Computed values

Compound; Space group; Theory; Refractive index; Birefringence; lab value
Ta2NaRbO6; R3m, rhombohedral; r2SCAN, of the electrons alone, at long wavelengths; 2.179; 0.025; -
cubic AlKO2; -; r2SCAN, of the electrons alone, at long wavelengths; 1.577; 0.000; refractive index 1.603 (cubic, single crystal, at 589 nm)